compound & system & method & remark & average energy of the Sn p states in the valence band relative to the VB edge [eV] & bottom of the Sn p level in the valence band (above the valence band edge) [eV] & Sn p level top in the VB, measured from the VBM [eV] & filling of the Sn p level in the valence band [%] & share on Sn of the Sn p level in the valence band [%] \\
\hline
Sn-doped InP (F-43m, 6.25% of P sites substituted, 1.2×10²¹ cm⁻³) & periodic array of neutral dopants, at the undoped r2SCAN+rVV10 lattice, no spin-orbit coupling & TASK on r2SCAN geometries & not checked against measurements; its carriers are neither clearly free nor bound; the valence band edge is ill-defined & -0.09 & -0.30 & 0.20 & 100 & 30 \\